{"compound": "Ga-doped tetragonal (P42/nmc) Hf₀.₅Zr₀.₅O₂ with Ga on 6.25% of cation sites and compensating vacancies on 1.56% of O sites", "system": "epitaxially strained to the (001) plane of the polar phase at 0% biaxial strain, in its own lowest-energy orientation, single Hf₁₅Zr₁₅Ga₂O₆₃ SQS", "method": "r2SCAN meta-GGA", "remark": "not checked against measurements; the tetragonal cell is distorted, and is tetragonal only on average", "mean optical permittivity": 4.80}
{"compound": "La-doped tetragonal (P42/nmc) Hf₀.₅Zr₀.₅O₂ with La on 6.25% of cation sites and compensating vacancies on 1.56% of O sites", "system": "epitaxially strained to the (111) plane of the polar phase at 0% biaxial strain, in its own lowest-energy orientation, single Hf₁₅Zr₁₅La₂O₆₃ SQS", "method": "r2SCAN meta-GGA", "remark": "not checked against measurements; the tetragonal cell is distorted, and is tetragonal only on average", "mean optical permittivity": 4.84}
{"compound": "Al/Nb co-substituted HfO₂ (monoclinic, P21/c) with cation fractions of 6.25% and 6.25%, respectively", "system": "fully relaxed Hf₂₈Al₂Nb₂O₆₄ supercell, one special quasi-random structure", "method": "HSE06 hybrid DFT", "remark": "not checked against measurements", "mean optical permittivity": 4.31}
{"compound": "gadolinium and fluorine co-doped monoclinic HfO₂ (P21/c) with cation-site and anion-site dopant fractions of 3.12% and 1.56% respectively", "system": "fully relaxed Hf₃₁GdO₆₃F supercell, one special quasi-random structure", "method": "r2SCAN meta-GGA", "remark": "not checked against measurements", "mean optical permittivity": 4.51}
{"compound": "Al,Y-codoped t-ZrO₂ (P42/nmc) with 3.12% Al and 3.12% Y on the cation sublattice and 1.56% of O sites vacant for charge compensation", "system": "fully relaxed Zr₃₀AlYO₆₃ supercell, one special quasi-random structure", "method": "DFT (PBEsol)", "remark": "not checked against measurements", "mean optical permittivity": 5.46}
{"compound": "Tm-doped tetragonal (P42/nmc) Hf₀.₅Zr₀.₅O₂ with Tm on 18.8% of cation sites and compensating vacancies on 4.69% of O sites", "system": "fully relaxed Hf₁₃Zr₁₃Tm₆O₆₁ supercell, one special quasi-random structure", "method": "HSE06 hybrid DFT", "remark": "not checked against measurements; the tetragonal cell is distorted, and is tetragonal only on average; nearer to cubic than to tetragonal", "mean optical permittivity": 4.43}
{"compound": "Pca2₁ Hf₀.₂₅Zr₀.₇₅O₂ with 3.12% Sr on cation sites, compensated by vacancies on 1.56% of O sites", "system": "fully relaxed Zr₂₄Hf₇SrO₆₃ supercell, one special quasi-random structure", "method": "DFT-LDA", "remark": "not checked against measurements", "mean optical permittivity": 5.36}
{"compound": "polar o-Hf₀.₅Zr₀.₅O₂ co-doped with cation-site Al (12.5%) and anion-site F (6.25%)", "system": "fully relaxed Hf₁₄Zr₁₄Al₄O₆₀F₄ supercell, one special quasi-random structure", "method": "DFT (PBEsol)", "remark": "not checked against measurements; a more distorted form of the stress-free polar phase is lower", "mean optical permittivity": 4.96}